Calculated properties

Task: estimate the r²SCAN on r²SCAN+rVV10 geometries result for a Cl atom (bonded to Si, and to Ti of the surface; Cl-Si 2.39 Å, Cl-surface Ti 2.50 Å; one of 2 alike) of intact adsorbed Si(nPr)Cl3 on clean TiN(100) surface (adsorbate coverage of 0.86 per nm²) (remark: at best metastable, as a reacted form is lower; a bond of the surface opens).
Answer: Bader charge of Cl (ground state) -0.74 e, Bader charge of Cl (with the core hole, counting its charge) -0.05 e and adsorbate's gain of Bader electrons with the core hole (which overstates the charge transfer) 0.39

Q: What does r²SCAN give for a Zn atom (bonded to 5 O at 1.91 to 2.45 Å) in a-InGaZnO4 (cooling rate 3 K/ps) (melt-quench model no. 1, without defects) (remark: such values missed their lab check; a learned potential made the glass; the sign means little, as η is near 1)?
A: The quadrupole coupling C_Q of ⁶⁷Zn is 18.6 MHz and the field-gradient asymmetry η is 0.99.

Task: estimate the r²SCAN+rVV10 result for the band of the O-H stretch of hydrogen-bonded OH bonded to Si (the lower in wavenumber of 2 such; one mode per cell) at the reacting site after the step O-H* + Hf(OMe)4 → O-Hf(OMe)3* + MeOH on α-cristobalite SiO2(101) with a single-silanol density of 4.9 nm⁻² (in-plane cell area of 1.6 nm²) (remark: not checked against measurements; the product may have lower forms).
Answer: infrared intensity (per cell, field normal to the surface) 150 km/mol

Q: What does transition-state theory on optB88-vdW//r²SCAN+rVV10 give for the reaction Hf(NMe2)4 → Hf(NMe2)3* + NMe2* (Hf(NMe2)4 = tetrakis(dimethylamido)hafnium) at a full inhibitor layer of iodoethane (bound by EtI → C2H5* + I*; 2.7 per nm²), less one molecule per cell, on clean Cu(111) surface (1.48 nm² supercell, gas pressure 10 Pa) (remark: not checked against measurements; the inhibitors move aside, over an unknown barrier; with estimated vibrations)?
A: The log10 of the rate constant of the reaction from the adsorbed state in s⁻¹ (250 °C) is -3.8.

Q: What does HSE06 give for B-doped wurtzite GaN with B on 8.33% of cation sites (0 GPa, Ga44B4N48 quasirandom supercell, single configuration) (remark: not checked against measurements)?
A: The lattice constant a is 3.132 Å and the lattice constant c is 5.094 Å.

Q: What does scalar-relativistic r²SCAN give for the Rh + Pd system (two neutral atoms in free space) (spin treatment: unrestricted, state: lowest found)?
A: The expectation value of S² (0.8 Å apart) is 1.80, the expectation value of S² (0.9 Å apart) is 3.76, the expectation value of S² (1 Å apart) is 3.76, the expectation value of S² (1.1 Å apart) is 3.76, the expectation value of S² (1.2 Å apart) is 3.76 and the expectation value of S² (1.3 Å apart) is 3.77.

Task: estimate the transition-state theory on HSE06-D3(BJ)//r²SCAN+rVV10 result for the reaction SiHCl3(g) + H* → SiHCl2* + HCl(g) (exchange with a surface group; the two bonds swap partners) at a surface Si atom on H-passivated Si(001)-(2×1) (A = 2.36 nm² per surface cell) (remark: not checked against measurements).
Answer: log10 of the rate of crossing the barrier in s⁻¹ (from the gas at 1 Torr, per free site, 400 °C) -9.2, log10 of the rate of crossing the barrier in s⁻¹ (from the gas at 1 Torr, per free site, 600 °C) -6.5, log10 of the rate of crossing the barrier in s⁻¹ (from the gas at 1 Torr, per free site, 800 °C) -4.8, log10 of the rate of crossing the barrier in s⁻¹ (from the gas at 1 Torr, per free site, 1000 °C) -3.6, log10 of the rate constant of crossing the barrier in s⁻¹ (from the adsorbed state, 400 °C) -1.2 and log10 of the rate constant of crossing the barrier in s⁻¹ (from the adsorbed state, 600 °C) 2.0

Q: What does r²SCAN+rVV10 give for a C atom (bonded to 3 H and Al) of intact adsorbed AlMe2(OiPr) on clean Mo(110) surface (adsorbate coverage of 0.89 per nm²) (remark: at best metastable, as a reacted form is lower)?
A: The shortest bond length C-H is 1.09 Å, the longest bond length C-H is 1.10 Å, the bond length C-Al is 1.97 Å and the height above the adsorbate-free surface's top heavy atom is 3.9 Å.

Task: estimate the B2GP-PLYP-D3(BJ)//ωB97X-D3(BJ) result for the gas-phase DEA channel C6F12O + e⁻ → CF3CFC(O)CF2CF3 + CF3⁻ (parent molecule: perfluoro(2-methyl-3-pentanone)) (remark: not checked against measurements).
Answer: thermochemical threshold energy at 0 K 1.69 eV

Task: estimate the r²SCAN+rVV10 result for an antiparallel bilayer of boron phosphide on MoS2 in AbA Cb stacking (stacking sequence read from the bottom up, capital letters denote anions, lattice-matched by strain) (remark: not checked against measurements).
Answer: valence band maximum relative to the vacuum above (at K) -5.328 eV, share of the valence band maximum on layer 1 from the bottom 10 %, share of the valence band maximum on layer 2 from the bottom 90 %, conduction band minimum relative to the vacuum above (at K) -4.267 eV, share of the conduction band minimum on layer 1 from the bottom 48 % and share of the conduction band minimum on layer 2 from the bottom 52 %

Task: estimate the HSE06 result for chromium on the gallium site (CrGa) in GaN (gallium mononitride) (charge 0, spin 3/2, about C1 symmetry, nucleus: N with 3 Ga at 1.95 Å and 1 Cr at 1.96 Å, 1.96 Å from the atom with the most spin).
Answer: net p spin on the atom (in its PAW sphere) -0.024 electrons

Q: What does rev-vdW-DF2 give for MoI2 adsorbed on Si-terminated hexagonal MoSi2(10-11)?
A: The shortest bond from adsorbate Mo to surface Si is 2.45 Å, the shortest bond from adsorbate Mo to surface Mo is 2.58 Å, the shortest bond from adsorbate I to surface Si is 2.58 Å and the longest Mo-I bond length within the adsorbate is 3.05 Å.

Q: What does HSE06 give for a nitrogen interstitial defect neighboring an oxygen interstitial defect (N_i–O_i) in 4H-carborundum (most favourable atomic arrangement for each defect charge) (remark: not checked against measurements)?
A: The relaxation volume (charge -1, Fermi level at the valence band top) is 16.8 Å³, the relaxation volume (charge -1, Fermi level at the conduction band bottom) is 16.4 Å³, the slope of the formation energy with tensile biaxial strain in the (001) plane (charge -1, Fermi level at the valence band top) is -382 meV/%, the slope of the formation energy with tensile strain under uniaxial stress along [100] (charge -1, Fermi level at the valence band top, minimum over orientations) is -187 meV/% and the slope of the formation energy with tensile strain under uniaxial stress along [100] (charge -1, Fermi level at the valence band top, maximum over orientations) is -79 meV/%.

Q: What does HSE06 give for near-interfacial V_O defect containing 2 added F atoms, a-HfO2 on a-InGaZnO4 (at a depth of 0.0 Å in amorphous HfO2 from interface 1) (remark: one site in one model)?
A: The net spin moment (charge state +1) is 1 μB and the largest Hirshfeld spin of one atom, on O (charge state +1) is 0.48 μB.

Q: What does r²SCAN on HSE06 geometries give for La on Hf's site next to interstitial H in monoclinic HfO2 in P21/c (charge +1, spin 1/2, about C1 symmetry)?
A: The net spin on all the H atoms is 0.00 electrons, the net spin on all the Hf atoms is -0.03 electrons, the net spin on all the La atoms is 0.03 electrons and the net spin on all the O atoms is 1.00 electrons.

Q: What does LAK ΔSCF on r²SCAN geometries give for an O atom (bonded to 2 Si at 1.64 to 1.65 Å with an angle of 129°; 3.2 Å into the amorphous SiO2 from the electrode's outer plane) in a stack of a-SiO2 between two Ru(0001) contacts (1.1 extra O/nm²) (remark: atoms' shifts narrowly missed their lab check; one small model of the interface; the oxide's binding energies are probably too high)?
A: The core-level O 1s binding energy (from the Fermi level, calibrated to one measured line) is 531.71 eV.